Al substitution for Si at the (101) TB in MnP-type NiSi, one solute atom per 1.01 nm²; DFT-PBEsol (remark: not checked against measurements); E_seg,min (from a substitutional site in bulk NiSi, negative if bound): -0.14 eV